Simulation summary

| Compound | Symmetry | System | Functional | Result | measured |
|---|---|---|---|---|---|
| K2O2STi | Cmcm, orthorhombic | - | HSE06 | computed lowest direct bandgap 3.74 eV | - |
| O7Ta2Ti | C2/m, monoclinic | - | r2SCANh | computed lowest direct bandgap 2.87 eV; computed fundamental gap including spin–orbit effects 2.86 eV; density 6.53 g/cc; decomposition energy (negative if stable) 37 meV atom⁻¹ | - |
| Mg2O8W3 | P6_3mc, hexagonal | - | r2SCANh | computed lowest direct bandgap 2.95 eV; density 8.49 g/cc; decomposition energy (negative if stable) 19 meV atom⁻¹ | - |
| Ag2As2Cs2Zn | C2/m, monoclinic | - | HSE06 | computed lowest direct bandgap 2.45 eV | - |
| AuHfInO5 | C2/m, monoclinic | - | r2SCAN | computed lowest direct bandgap 2.24 eV | - |
| Fe2K2O6Ti | C222_1, orthorhombic | - | HSE06 | computed lowest direct bandgap 4.55 eV | - |
| SbO(AsO4) | C2/c | - | HSE06 | computed lowest direct bandgap 4.09 eV | - |
| AlBe2NO2 | P-3m1, trigonal | - | HSE06 | computed lowest direct bandgap 6.66 eV | - |
| Cu3MnO4 | C2/m, monoclinic | - | r2SCAN+U | computed lowest direct bandgap 1.14 eV | - |
| BaKLaO9ReTi2 | P3m1, trigonal | - | HSE06 | computed lowest direct bandgap 1.57 eV; density 6.69 g/cc; decomposition energy (negative if stable) 54 meV atom⁻¹ | - |
| delafossite CoCuO2 | R-3m, rhombohedral | - | HSE06 | computed lowest direct bandgap 3.24 eV | - |
| CaNaSb | P4/nmm, tetragonal | - | HSE06 | computed lowest direct bandgap 1.65 eV | - |
| niobium dioxide (NbO2) | P4_2/n, tetragonal | - | r2SCANh | computed lowest direct bandgap 1.66 eV; density 4.82 g/cc; decomposition energy (negative if stable) 125 meV atom⁻¹ | NbO2 (I41/a): density = 5.9 g/cm³ (X-ray) |
| Ca3O5Zn2 | Pbam, orthorhombic | - | r2SCAN | computed lowest direct bandgap 3.10 eV | - |
| GeReO4 | P21/c | - | HSE06 | computed lowest direct bandgap 2.01 eV; density 8.71 g/cc; decomposition energy (negative if stable) 66 meV atom⁻¹ | - |
| Cr2O9W2 | R-3c, rhombohedral | - | HSE06 | computed lowest direct bandgap 2.87 eV | - |
| CoIr2S4 | Fd-3m, cubic | - | HSE06 | computed lowest direct bandgap 1.58 eV | - |
| CdK4P2 | R-3m, rhombohedral | - | HSE06 | computed lowest direct bandgap 1.57 eV; computed fundamental gap including spin–orbit effects 1.48 eV | - |
| AlITe2 | I2_12_12_1, orthorhombic | - | HSE06 | computed lowest direct bandgap 1.38 eV; computed fundamental gap including spin–orbit effects 1.21 eV | - |
| LuCuO3 | Pnma | - | HSE06 | computed lowest direct bandgap 1.83 eV; density 8.66 g/cc; decomposition energy (negative if stable) 122 meV atom⁻¹ | - |
| C6N6O3 | P2_1, monoclinic | - | HSE06+D3 | computed lowest direct bandgap 4.03 eV; density 1.67 g/cc; decomposition energy (negative if stable) 768 meV atom⁻¹ | - |
| O6SSr3 | C2/m, monoclinic | - | r2SCAN | computed lowest direct bandgap 2.63 eV | - |
| Co2GeO6Sr | P6_3/m, hexagonal | - | r2SCAN+U | computed lowest direct bandgap 3.42 eV | - |
| O5Pb3Zr | P2/c, monoclinic | no spin | r2SCAN+rVV10 | computed lowest direct bandgap 1.56 eV | - |